First-principles data

formula & case & theory & remark & result \\
\hline
3-layer stack of BN in Ab Bc Ca stacking & sites lettered from the bottom, anions in capitals, doped by two symmetric gates, carriers at 300 K, atoms held fixed & LDA & not checked against measurements & layer-resolved hole fraction (layer 1 from the bottom, n$_h$ = 0.3×10¹³ cm⁻²) 0.90; layer-resolved hole fraction (layer 2 from the bottom, n$_h$ = 0.3×10¹³ cm⁻²) 0.10; layer-resolved hole fraction (layer 3 from the bottom, n$_h$ = 0.3×10¹³ cm⁻²) 0.01 \\
gaseous Rh(MeCp)(CO)2 & - & PBE0-D3(BJ) & - & closest Rh-C separation between the central atom and its ligands 1.846 Å; longest Rh–C coordination distance at the Rh center 2.286 Å; intrinsic atomic orbital charge on the central Rh 0.54 e; q(Rh) of the central atom from Bader analysis 0.47 e \\